Simulation summary

MoTe2 (molybdenum ditelluride) in P-6m2, no. 187, sheet, N = 2 layers
functional: r2SCAN+rVV10
remark: doubtful
effective mass of electrons: 0.53 m₀

In2Ga2AlN5 in C2, no. 5
functional: DFT-PBEsol
effective mass of electrons: 0.12 m₀

ZnTaVO6 in Cm, no. 8
functional: DFT (LDA)
remark: doubtful
effective mass of electrons: 2.72 m₀

SrCaSCl2 in P2/m
functional: r2SCAN+D3(BJ)
effective mass of electrons: 0.71 m₀

Ca2In2S5 in P-3m1, no. 164, sheet, thickness 1 layer
functional: mTASK
effective mass of electrons: 0.28 m₀

MgS2C2O6F6 in R-3, no. 148, sheet, thickness 1 layer
functional: HSE06+D3
effective mass of electrons: 0.93 m₀

SrAg2S2 in P-3m1, no. 164
functional: DFT (r2SCAN)
effective mass of electrons: 0.20 m₀

SiO2 (silicon dioxide) in P1, no. 1
functional: WC
effective mass of electrons: 1.45 m₀
lab value: SiO2 (amorphous): electron mass 0.5 m_e (film, tunnelling effective mass, thermally grown thin oxide, Fowler-Nordheim tunnelling)